Simulation summary

Q: What does PBE give for CoCu$_5$Sn$_2$ in Pmm2, No. 25 (2.5 GPa)?
A: The longest distance from Cu to its first shell of neighbours is 3.005 Å and the change in volume is -1.999 %.

Q: What does PBE give for AuIn$_3$ in C2/m, No. 12?
A: The density of states within about 0.2 eV of the Fermi level is 0.407 states/eV per atom and the mean Fermi velocity is 9.628 10⁵ m/s.